DFT results

optB86b-vdW gives an antiparallel bilayer of boron phosphide midway between Ab Ba and Ab Cb stacking (anion positions in capital letters, lowest atomic plane first) (remark: not checked against measurements) an energy relative to Ab Ba stacking of -19.86 meV per unit cell and an interlayer spacing between the facing atomic planes of 3.769 Å.